180°-twisted (antiparallel) HfS₂ bilayer whose stacking slides from AbC AcB to AbC BaC, at 2 GPa vertical pressure, sites listed from the bottom up, capitals for anions; DFT (LDA) (remark: the same calculation in r2SCAN+rVV10 missed its lab check); shear domain-wall width w from the Frenkel-Kontorova (FK) model 3.51 nm
180°-twisted (antiparallel) PtSe₂ bilayer whose stacking slides from AbC AcB to AbC BaC, at 2 GPa vertical pressure, sites listed from the bottom up, capitals for anions; rev-vdW-DF2 (remark: the same calculation in r2SCAN+rVV10 missed its lab check; sensitive to the choice of valence shells); shear domain-wall width w from the Frenkel-Kontorova (FK) model 2.09 nm
parallel-oriented MoSe₂ bilayer during a lateral shift of its top layer from AbA BcB to AbA CaC stacking, at 8 GPa vertical pressure, sites listed from the bottom up, capitals for anions; DFT (LDA) (remark: the same calculation in r2SCAN+rVV10 missed its lab check); shear domain-wall width w from the Frenkel-Kontorova (FK) model 1.81 nm
180°-twisted (antiparallel) SnS₂ bilayer whose stacking slides from AbC AcB to AbC BaC, at 8 GPa vertical pressure, sites listed from the bottom up, capitals for anions; optB86b-vdW (remark: the same calculation in r2SCAN+rVV10 missed its lab check; sensitive to the choice of valence shells); shear domain-wall width w from the Frenkel-Kontorova (FK) model 1.58 nm
bilayer α-In₂Se₃ (tetrahedral sides facing each other) sliding from AcBbA BcCaB to AcBbA CaAbC stacking, ε_xx = ε_yy = +2%, atomic planes listed from the bottom, A/B/C for anions and a/b/c for cations; optB86b-vdW (remark: the same calculation in r2SCAN+rVV10 missed its lab check; a layer's own planes slip at some shifts, so it may keep its form only by symmetry; sensitive to the choice of valence shells); shear domain-wall width w from the Frenkel-Kontorova (FK) model 3.14 nm
an antiparallel bilayer of SnSe2 sliding from AbC AcB to AbC BaC stacking, at +4% biaxial strain, sites lettered from the bottom, anions in capitals; optB86b-vdW (remark: the same calculation in r2SCAN+rVV10 missed its lab check; sensitive to the choice of valence shells); shear domain-wall width w from the Frenkel-Kontorova (FK) model 2.32 nm
180°-twisted (antiparallel) ZrSe₂ bilayer whose stacking slides from AbC AcB to AbC BaC, at 8 GPa vertical pressure, sites listed from the bottom up, capitals for anions; optB86b-vdW (remark: the same calculation in r2SCAN+rVV10 missed its lab check; sensitive to the choice of valence shells); shear domain-wall width w from the Frenkel-Kontorova (FK) model 2.04 nm
a parallel bilayer of H-MoTe2 sliding from AbA BcB to AbA CaC stacking, under a vertical pressure of 8 GPa, sites lettered from the bottom, anions in capitals; rev-vdW-DF2 (remark: the same calculation in r2SCAN+rVV10 missed its lab check; sensitive to the choice of valence shells); shear domain-wall width w from the Frenkel-Kontorova (FK) model 1.59 nm
untwisted (0°) bilayer InSe under in-plane interlayer translation from AbbA BccB to AbbA CaaC, at 4 GPa vertical pressure, sites listed from the bottom up, capitals for anions; rev-vdW-DF2 (remark: the same calculation in r2SCAN+rVV10 missed its lab check; sensitive to the choice of valence shells); shear domain-wall width w from the Frenkel-Kontorova (FK) model 1.83 nm
parallel-oriented WS₂ bilayer during a lateral shift of its top layer from AbA BcB to AbA CaC stacking, ε_xx = ε_yy = -1%, atomic planes listed from the bottom, A/B/C for anions and a/b/c for cations; DFT (LDA) (remark: the same calculation in r2SCAN+rVV10 missed its lab check); shear domain-wall width w from the Frenkel-Kontorova (FK) model 4.11 nm
a bilayer of α-In2Se3-type Ga2S3 (fourfold side up) on α-In2Se3-type Ga2S3 (fourfold side down) sliding from AbBcA BaCcB to AbBcA CbAaC stacking, sites lettered from the bottom, anions in capitals; r2SCAN+rVV10 (remark: this method missed its lab check); shear domain-wall width w from the Frenkel-Kontorova (FK) model 3.86 nm
parallel BN bilayer along the Ab Bc → Ab Ca sliding path, at 8 GPa vertical pressure, sites listed from the bottom up, capitals for anions; optB86b-vdW (remark: the same calculation in r2SCAN+rVV10 missed its lab check; sensitive to the choice of valence shells); shear domain-wall width w from the Frenkel-Kontorova (FK) model 3.84 nm
a parallel bilayer of WSe2 sliding from AbA BcB to AbA CaC stacking, at +1% biaxial strain, sites lettered from the bottom, anions in capitals; DFT (LDA) (remark: the same calculation in r2SCAN+rVV10 missed its lab check); shear domain-wall width w from the Frenkel-Kontorova (FK) model 3.69 nm
an antiparallel bilayer of HfSe2 sliding from AbC AcB to AbC BaC stacking, at -4% biaxial strain, sites lettered from the bottom, anions in capitals; DFT (LDA) (remark: the same calculation in r2SCAN+rVV10 missed its lab check; rough, as the gap is nearly or fully closed); shear domain-wall width w from the Frenkel-Kontorova (FK) model 3.96 nm
parallel-oriented MoS₂ bilayer during a lateral shift of its top layer from AbA BcB to AbA CaC stacking, at 1 GPa vertical pressure, sites listed from the bottom up, capitals for anions; r2SCAN+rVV10 (remark: this method missed its lab check); shear domain-wall width w from the Frenkel-Kontorova (FK) model 3.50 nm
bilayer of WSSe (Se-W-S from the bottom) on WSSe (S-W-Se from the bottom) sliding from AbA BcB to AbA CaC stacking, stacking order: bottom → top, anions: uppercase; r2SCAN+rVV10 (remark: this method missed its lab check); shear domain-wall width w from the Frenkel-Kontorova (FK) model 4.74 nm